tetragonal GeSc2Se2Te2 [I-4m2], under biaxial strain of +0.8% in the (001) plane / DFT (PBE) / average volume per atom: 27.1 Å3/atom
BaSr2Ti3O9 [P-3m1], -0.5% biaxial strain in the (0001) plane / DFT (PBEsol) (remark: doubtful) / direction-averaged hole mass m_h (harmonic mean): 1.119 mₑ
rhombohedral ordered W0.5Mo0.5 [R-3m] / TPSS / average DOS within approximately ±0.2 eV of the Fermi level: 0.754 states/eV per atom / average Fermi velocity: 6.792 10⁵ m/s
tetragonal GdScSi4 [I-4m2] / MACE-MPA-0 (machine-learned potential) / Hill shear modulus: 22.03 GPa / polycrystalline Young's modulus (Hill): 60.87 GPa / stiffness matrix element C11: 106.5 GPa / stiffness matrix element C12: 65.94 GPa / stiffness matrix element C13: 73.87 GPa / stiffness matrix element C33: 139.1 GPa